DFT results

TiMo2RuN4 (space group P-3m1), C substituting for N (next to 3 Mo and 3 Ti), 1 in 16 by vdW-DF3-opt2 (remark: doubtful: the cells may differ in a second way, such as a distortion that only some of them made, so their differences needn't come from the stated change) => density of states within about 0.4 eV of the Fermi energy 0.621 states/eV per atom
Pt2In3 (space group C2/m) by HSE06 => density of states within about 0.4 eV of the Fermi energy 0.194 states/eV per atom
hexagonal niobium molybdenum aluminum carbide (NbMoAlC) (space group P63mc, No. 186), neutral Al_{Nb} defect, 32-atom supercell by PBEsol => density of states within about 0.4 eV of the Fermi energy 0.433 states/eV per atom
orthorhombic niobium molybdenum silicide (Nb2Mo3Si10) (space group Fmmm, No. 69) by TM => density of states within about 0.4 eV of the Fermi energy 0.242 states/eV per atom